With r2SCAN, we obtain for Ru$_4$SiPb in P$\bar{6}$m2 a calculated band gap E$_g$ of 0.00 eV.
Calculations on NaLi2F3 in I4/mmm (-1% uniaxial strain along [001]) with PBE yield a calculated band gap E$_g$ of 7.36 eV.
Calculations on In2SbCl in Pmn21 (+1% uniaxial strain along [010]) with PBEsol yield a calculated band gap E$_g$ of 0.25 eV.
Calculations on an isolated sheet of BiSbTe$_3$ (biaxial in-plane strain ε = +1%) with PBEsol yield a calculated band gap E$_g$ of 0.64 eV.